Calculated properties

HfZr3N (Pm-3m), neutral Hf vacancy, 40-atom cell, from the pure elements / PBEsol (remark: doubtful) / formation energy 2.2 eV
In2AlN3 (P3m1), neutral In vacancy (site 3 of 4), 36-atom cell, from the pure elements / revTPSS (remark: doubtful: it includes the strain energy of another functional's geometry) / formation energy 5.9 eV